| Crystal | System | Method | Remark | Result |
|---|---|---|---|---|
| a Si vacancy near the interface of HfO2/SiO2 on Si(110) | 4.4 Å into the Si from interface 1, the upper (110) face of Si against SiO2, at a site bonded to 4 Si | HSE06 | one site in one model; a nearby site is lower; a lower state of another sort isn't counted; this method missed its lab check | vertical trap level ET − EV(Si) for charge 0 → -1 1.01 eV; reorganization energy in the final charge state, q = 0 → -1 0.28 eV; vertical trap level ET − EV(Si) for charge -1 → 0 0.32 eV; reorganization energy in the final charge state, q = -1 → 0 0.41 eV; mass-weighted structural difference between the equilibrium geometries in charge states 0 and -1 9.5 amu^½ Å |
| silicon vacancy near the interface between SiO2 and Si(001) in model 3 | site with 4 bonded Si neighbours, 2.1 Å into Si from interface 1 | HSE06 | one site in one model; the defect moves or rebonds away from this site; includes a wider rearrangement of the stack; its rebonding leaves an atom further out short of a bond; this method missed its lab check | vertical trap level ET − EV(Si) for charge -1 → 0 0.25 eV; reorganization energy in the final charge state, q = -1 → 0 0.48 eV; mass-weighted structural difference between the equilibrium geometries in charge states 0 and -1 3.0 amu^½ Å |